{"compound": "FeCo2PtN", "space_group": "P4/mmm", "system": "neutral interstitial H (H_i), 30 atoms/cell", "method": "HISS", "total spin moment ms of the cell [μ_B]": 42.14, "maximum site-projected spin moment [μ_B]": 3.231}
{"compound": "zircon-type TmVO4", "method": "GAM", "total magnetic moment per atom [μ_B/atom]": 0.33}
{"compound": "Zn4O3S", "space_group": "I-42m", "system": "(100) surface, 9.6 Å film", "method": "HSE12s", "computed energy band gap [eV]": 1.14}
{"compound": "La3Ru", "space_group": "Pnma", "system": "Au on the Ru site (Au_Ru), on 1 of 8 sublattice sites", "method": "DFT-PBEsol", "electronic density of states near the Fermi level (within about 0.4 eV) [states/eV per atom]": 1.155}
{"compound": "KTaN2(110) surface", "space_group": "I-42d", "system": "film thickness 8.2 Å", "method": "r²SCAN+rVV10", "surface energy [J/m2]": 1.96}
{"compound": "Ti8Ta2Al4C5Cl", "space_group": "Pm", "system": "dopants on nearby sites", "method": "DFT-HSE06", "electronic density of states near the Fermi level (within about 0.4 eV) [states/eV per atom]": 0.294}
{"compound": "Mn2GeO4", "space_group": "Pbam", "method": "DFT (LDA)", "remark": "not the ground state", "total magnetic moment per atom [μ_B/atom]": 1.41}
{"compound": "TaSiTe", "space_group": "P4/nmm", "method": "rVV10", "electronic density of states near the Fermi level (within about 0.2 eV) [states/eV per atom]": 0.437, "shear modulus (VRH average) [GPa]": 30.08, "Young's modulus E in the Hill approximation [GPa]": 76.80, "second-order elastic constant C11 [GPa]": 178.6, "second-order elastic constant C12 [GPa]": 36.31, "second-order elastic constant C13 [GPa]": 23.84}
{"compound": "Nb14PtSn", "space_group": "Cmmm", "system": "neutral Nb vacancy (site 3 of 6), 32-atom cell, from the pure elements", "method": "PET-OMat-S (machine-learned potential)", "defect formation enthalpy ΔHf [eV]": 3.52}
{"compound": "BaSeAs2O8", "space_group": "C2/m", "method": "DFT-r2SCAN", "conduction-band effective mass [m_e]": 0.68}
{"compound": "Hg2Mo2NiIr3", "space_group": "I4mm", "method": "optB88-vdW", "remark": "doubtful: it includes the strain energy of another functional's geometry", "formation enthalpy [eV atom⁻¹]": 0.03}
{"compound": "Co3NiCu2", "space_group": "Pm", "method": "r²SCAN+rVV10", "electronic density of states near the Fermi level (within about 0.4 eV) [states/eV per atom]": 0.816, "spin polarization P close to the Fermi level [%]": -66.42, "maximum site-projected spin moment [μ_B]": 2.002}
{"compound": "ordered Sn0.25Si0.75", "space_group": "P3m1", "system": "neutral Si vacancy (V_Si) (site 4 of 9), silicon-rich, 36 atoms/cell", "method": "DFT-r2SCAN", "defect formation enthalpy ΔHf [eV]": 3.55}
{"compound": "PtCuAl6", "space_group": "Pmmm", "method": "MS2", "remark": "doubtful", "electronic density of states near the Fermi level (within about 0.4 eV) [states/eV per atom]": 0.365}
{"compound": "Ba6Sr8Ni", "space_group": "R-3", "method": "MACE-MPA-0 (machine-learned potential)", "compression modulus [GPa]": 12}
{"compound": "AgCuAl2Te4(100) surface", "space_group": "I-42m", "system": "film thickness 12.1 Å", "method": "HSEsol", "E_vac − E_VBM [eV]": 5.67}